Simulation summary

reaction Ru(cymene)(chd)* → Ru(chd)* + cymene* on Ru(10-15) precovered with 0.6 cymene per nm², 1.69 nm² cell, chd: 1,3-cyclohexadiene, cymene: p-cymene by rev-vdW-DF2 (remark: the barrier may be far too high, as the path may not begin at the reactant's lowest pose; the search may have missed a lower arrangement of the layer) → TS Ru···C distance (bond cleavage) 3.01 Å, imaginary frequency of the transition state (magnitude, rigid slab) 44 cm^-1, net charge on the adsorbate at the saddle point (Bader partitioning) -1.01 e, ZPE(TS) − ZPE(reactant state) -0.05 eV
amorphous In-Ga-Zn oxide (In:Ga:Zn = 3:2:1), O atom (neighbours Ga at 1.85 Å (which has 4 O), Zn at 1.89 Å (4 O), In at 2.17 Å (6 O)), defect-free, quenched sample 6, 1 eV broadening, energy scale calibrated to ZnO's measured peak by r2SCAN with a full core hole (remark: such values missed their lab check; a learned potential made the glass) → O K-edge absorption onset at a cross section of 0.25 Mb 532.06 eV, intensity-weighted mean energy of the O K-edge absorption (528–548 eV) 538.55 eV, O K-edge XAS peak position (1st of 2 peaks) 535.3 eV, energy of the 2nd of 2 maxima in the oxygen K-edge X-ray absorption spectrum 542.1 eV
wurtzite aluminum nitride (P6_3mc, #186), Al_i defect, M_tot = 0 μ_B at q = +3, M_tot = 1 μ_B at q = +2, metastable state at q = +2 by DD-r2SCAN (remark: one charge is never the lowest (negative U)) → total mass-weighted distortion ΔQ (+3/+2) 5.30 amu^½ Å, largest single-atom relaxation between charge states +3 and +2 0.64 Å
pristine monoclinic HfO2(001), surface O atom (bonded to 2 Hf, and to Zr of the adsorbate; 0.1 Å above the adsorbate-free surface's top heavy atom) beside intact adsorbed ZrCl4, 0.95 nm⁻² coverage by r2SCAN ΔSCF on r2SCAN+rVV10 geometries (remark: its lab check passed, but had no case like this; the surface is metastable, as it has a lower form; partly dissociated, with a bond stretched by over 18%; a bond of the surface opens) → O 1s binding energy (referenced to the vacuum level of the adsorbate-free surface, calibrated to one measured line) 535.58 eV, E_B(O 1s) − E_B(substrate O 1s) -0.47 eV, initial-state contribution to the O 1s core-level shift relative to the substrate peak -0.37 eV, relaxation contribution to the O 1s chemical shift with respect to the substrate peak -0.10 eV